DFT results

crystal & space group & case & method & surface energy [J/m²] \\
\hline
LaRhSi(001) & P2$_{1}$3 & slab thickness = 9.5 Å & r2SCAN+D3(BJ)+SOC & 1.68 \\